stepped Si(001)-2x1:H surface, SB steps, rebonded edge structure, reaction PH3(g) + H* → PH2* + H2(g) (exchange with a surface group; the two bonds swap partners) at a surface Si atom that is rebonded to a step, 4.73 nm² surface cell / r2SCAN+rVV10 / zero-point correction to the activation barrier (from the adsorbed state): -0.10 eV / zero-point correction to the transition-state energy (relative to the separated reactants): -0.05 eV / zero-point correction to the adsorption energy before reaction: 0.05 eV / zero-point correction to the reaction energy (from the separated reactants to the separated products): -0.10 eV
TS of the silylation SiH₂Cl₂(g) + SiHCl₃(g) → SiH₂ClSiCl₃(g) + HCl(g), reaction path with spin multiplicity 1 / ωB97X-D3(BJ) / Si-Cl distance (breaking bond): 2.50 Å / Si-Cl Mayer bond order (breaking bond): 0.54 / H-Si distance (breaking bond): 1.75 Å / H-Si Mayer bond order (breaking bond): 0.35 / Si-Si distance (forming bond): 2.65 Å / Si-Si Mayer bond order (forming bond): 0.48
SiBr₂N(CH₃)₂/HfSi(210) (Si termination, lattice parameters b < c < a) / rev-vdW-DF2 (remark: a bond is so stretched that an adsorbate may be little more than its pieces; some starts fell apart, so it may be short-lived) / net Bader charge on the adsorbate: -0.97 e / work function change on adsorption (one adsorbate per 1.07 nm²): 0.02 eV / highest harmonic wavenumber of the adsorbate: 3069 cm-1
HCOOH on hydroxylated anatase TiO₂(001) with 4.7 terminal OH per nm², adsorbed as the whole molecule, 0.78 per square nanometre / rev-vdW-DF2//r2SCAN+rVV10 (remark: not checked against measurements; the real surface's reconstruction is left out) / adsorption energy (negative if bound): -0.80 eV
θ-aluminium oxide (space group C2/m, No. 12), (Si(Al)–Vac(O)) defect complex, minimum-energy configuration at every charge state / DFT-r2SCAN (remark: not checked against measurements) / lowest principal value of the elastic dipole (positive if it expands the crystal) (charge +1, Fermi level at the valence band top): -10.2 eV / middle principal value of the elastic dipole (positive if it expands the crystal) (charge +1, Fermi level at the valence band top): -5.7 eV / highest principal value of the elastic dipole (positive if it expands the crystal) (charge +1, Fermi level at the valence band top): 1.4 eV
clean surface of InGaZnO₄ in the amorphous phase, O atom (bonded to O, In and Zn of the surface) of adsorbed atomic O, adsorbed at a surface density of 0.86 × 10¹⁴ per cm² / r2SCAN on r2SCAN+rVV10 geometries (remark: one small patch, and a learned potential made the glass; a bond of the surface opens) / Bader charge of O (ground state): -0.67 e
the reaction Ru(dmbd)(CO)3* + O* → Ru(CO)3* + CH3C(CH2)C(CH2)(CH3)O* on Ru(10-11), dmbd: 2,3-dimethylbutadiene / rev-vdW-DF2 (remark: this method puts whole depositions too far uphill; a ligand is bound by another atom than usual) / reaction energy (each species adsorbed separately): 0.79 eV
cubic molybdenum (space group Im3̄m, No. 229), free-standing (100) slab, 0.47 nm thick,, 3-layer slab at 300 K, current in the [001] direction / RPBE on rescaled r2SCAN geometries (remark: not checked against measurements) / ballistic conductance per width (Fermi level shifted by -0.2 eV): 9.61 G₀/nm / ballistic conductance per width (Fermi level shifted by -0.1 eV): 9.10 G₀/nm / ballistic conductance per width (Fermi level shifted by +0.1 eV): 9.34 G₀/nm / ballistic conductance per width (Fermi level shifted by +0.2 eV): 9.92 G₀/nm